First-principles data

Within hybrid DFT (HSE06), orthorhombic Bi3SbO7 [No. 63] (carriers: electrons) is found to have a least vertical distance from the electrons' band to the next, near its edge, in HSE06 without spin-orbit coupling, up to 5 eV of 0.00 eV.